HfO2(001) (monoclinic, fluorinated, bridging F: 7.6 nm⁻²), surface Hf atom (bonded to 4 O and 2 F, and to Cl of the adsorbate; 1.0 Å below the adsorbate-free surface's top heavy atom) beside intact adsorbed MoO2Cl2, coverage 0.95 per nm² by r²SCAN on r²SCAN+rVV10 geometries (remark: one of several forms of this termination; the surface is metastable, as it has a lower form; partly dissociated, with a bond stretched by over 18%) => ground-state q_Bader(Hf) 2.67 e, Bader charge of Hf with the core hole (hole charge included) 2.81 e